First-principles data

Within DFT (r2SCAN), a Zn atom (bonded to 4 O; 2.58 Å from the defect) at interstitial H (charge +1; as a hydroxyl; nearest metals Ga at 2.5 Å, Zn at 2.5 Å, Zn at 2.6 Å, Zn at 2.7 Å and In at 2.8 Å) in amorphous oxide with a metal composition of In:Ga:Zn = 1:1:4 (remark: such values missed their lab check; a learned potential made the glass) is found to have a zinc-67 quadrupolar coupling C_Q of -23.6 MHz and a quadrupole asymmetry parameter η of 0.81. Within HSE06 on r²SCAN geometries, a Zn atom (bonded to 5 O; 2.54 Å from the defect) at an O vacancy holding two H (charge +2; as one H on metal and a hydroxyl; the missing O was bonded to 2 Ga and 1 Zn; nearest metals Ga at 1.8 Å, Zn at 1.9 Å, Ga at 2.4 Å, In at 2.8 Å and Zn at 3.6 Å) in amorphous InGaZnO4 cooled from the melt at 270 K/ps (remark: such values missed their lab check; a learned potential made the glass; includes a lasting rearrangement of the glass) is found to have a zinc-67 quadrupolar coupling C_Q of -13.0 MHz. A Zn atom (bonded to 4 O at 1.99 to 2.04 Å) in amorphous oxide with a metal composition of In:Ga:Zn = 1:1:2 (defect-free, melt-quenched sample 3) was studied in r²SCAN with semicore states (remark: such values missed their lab check; a learned potential made the glass), where its zinc-67 quadrupolar coupling C_Q equals 25.0 MHz. A Zn atom (bonded to 4 O; 3.69 Å from the defect) at an O vacancy (charge +2; the missing O was bonded to 2 Ga and 1 Zn; nearest metals Zn at 2.2 Å, Ga at 2.3 Å, Ga at 2.3 Å, Ga at 3.0 Å and Ga at 3.2 Å) in amorphous oxide with a metal composition of In:Ga:Zn = 1:2:1 was studied in LAK on r²SCAN geometries (remark: such values missed their lab check; a learned potential made the glass; the sign means little, as η is near 1), where its zinc-67 quadrupolar coupling C_Q equals 23.5 MHz.